DFT results

transition-state theory on optB88-vdW//r2SCAN+rVV10 (no better than guessing on published processes) predicts that the initial uptake of bis(ethylcyclopentadienyl)ruthenium after the inhibitor diethyl disulfide (100 Pa; a full layer wherever it stays) on clean Ru(0001) vs. SiOCH modelled as methylated a-SiO2 with 2.8 Si-CH3/nm² and 1.4 OH/nm² (p_precursor = 10 Pa) (remark: r2SCAN+rVV10 missed its lab check on sticking probabilities; first steps on ideal surfaces, not a film's selectivity; one patch of a glass that a learned potential made; the limits are for a further step that takes 1 s or no time; the slab may have a lower form; this approach missed its lab check on selectivity; uptake on Ru(0001) is rough; uptake on SiOCH may be too high) has a lower bound on the base-10 logarithm of the uptake rate on Ru(0001) relative to SiOCH at 150 °C of 9.3 and a log10(uptake rate on Ru(0001) / uptake rate on SiOCH) at 150 °C, upper limit of 13.0.